First-principles data

Formula  Symmetry  Case  Method  Remark  Lowest Xe ion impact energy that can deliver the threshold recoil for any residual damage [eV]  Threshold electron energy for any lasting knock-on damage [keV]
hexagonal SiC  P6₃mc  primary knock-on silicon atom, 4H, [1 -0.61 -0.39 0.7] PKA from one of the symmetry-inequivalent sites, CN = 4 (C), 192-atom box, 0 K, 33° off a NN direction, impact parameter b = 0.7 Å for Si at 3.0 Å downrange  r2SCAN molecular dynamics  not checked against measurements; from the kinematics of one head-on collision with a free atom  133  618
cubic GaSb  F4̄3m  primary knock-on antimony atom, struck atom bonded to 4 Ga, 144 atoms per cell, 0 K, momentum transfer along [1 0.08 0.09], 55° off the direction to a bonded atom, Ga lying 4.8 Å downrange at a lateral offset of 1.6 Å  r2SCAN molecular dynamics  not checked against measurements; the atoms were still rearranging at a trajectory's end; from the kinematics of one head-on collision with a free atom  12.5  474